Formula & Space group & System & Functional & Remark & Result \\
\hline
orthorhombic In6NPSb4 & Pmm2, no. 25 & - & DFT-r2SCAN & - & density of states within about 0.4 eV of the Fermi level 0.095 states/eV per atom \\
AgCuTl2Se4 & I-42m & - & DFT (LDA) & - & density of states within about 0.4 eV of the Fermi level 0.204 states/eV per atom; highest zone-centre vibration of the computed cell 209.5 cm⁻¹ \\
hexagonal Ti6RuAlC4 & P-6m2, no. 187 & - & rev-vdW-DF2 & - & density of states within about 0.4 eV of the Fermi level 0.404 states/eV per atom \\
orthorhombic CuPS & Pnma, no. 62 & - & PBEsol+D3(BJ) & - & density of states within about 0.4 eV of the Fermi level 0.109 states/eV per atom \\
orthorhombic Sc2Co3Ir3B4 & Cmmm, no. 65 & - & DFT-r2SCAN & - & density of states within about 0.4 eV of the Fermi level 0.455 states/eV per atom; highest zone-centre vibration of the computed cell 815.6 cm⁻¹ \\
tetragonal CuNi2Si & I4/mcm, no. 140 & lattice fixed to that of PtNi2Si & DFT-PBEsol & - & density of states within about 0.4 eV of the Fermi level 0.578 states/eV per atom \\
Zr8AgAuIn2 & C2/m & +2% biaxial strain in the (001) plane & HISS+SOC & - & density of states within about 0.4 eV of the Fermi level 0.751 states/eV per atom; mean in-plane stress, positive in tension -1.907 GPa \\
BaSr2Cu6Al3 & C2/m & - & r²SCAN+D3(BJ)-ATM & doubtful: the k-mesh, or the interpolation on it, may be too coarse & density of states within about 0.4 eV of the Fermi level 0.514 states/eV per atom \\
Ba2SrLa3Ca6 & I4mm & +3% biaxial strain in the (110) plane, other dimensions held & HISS & - & density of states within about 0.4 eV of the Fermi level 1.202 states/eV per atom; energy relative to the unstrained cell 8.825 meV/atom; mean in-plane stress, positive in tension 0.935 GPa \\
hexagonal YBC & P-6m2, no. 187 & - & DFT-PBEsol & - & density of states within about 0.4 eV of the Fermi level 0.127 states/eV per atom; highest zone-centre vibration of the computed cell 816.4 cm⁻¹ \\
rhombohedral NiCd2Zn3O6 & R3, no. 146 & - & DFT-PBEsol & - & density of states within about 0.4 eV of the Fermi level 0.169 states/eV per atom; spin polarisation near the Fermi level -85.77 %; largest spin moment on one atom 1.504 μB \\
monoclinic In3Te2 & C2/m, no. 12 & - & DFT (LDA) & - & density of states within about 0.4 eV of the Fermi level 0.341 states/eV per atom \\
fluorite-type PtSn2 & - & - & DFT (LDA) & doubtful & density of states within about 0.4 eV of the Fermi level 0.423 states/eV per atom \\
orthorhombic Fe3PdB2 & Fmm2, no. 42 & - & DFT-r2SCAN & - & density of states within about 0.4 eV of the Fermi level 0.410 states/eV per atom; spin polarisation near the Fermi level -45.12 %; highest zone-centre vibration of the computed cell 522.3 cm⁻¹; largest spin moment on one atom 2.761 μB \\
1T-NbTe2 & - & - & rev-vdW-DF2 & - & density of states within about 0.4 eV of the Fermi level 0.634 states/eV per atom \\
In3Al3AsN4Sb & Cm & - & DFT-r2SCAN & doubtful & density of states within about 0.4 eV of the Fermi level 0.205 states/eV per atom \\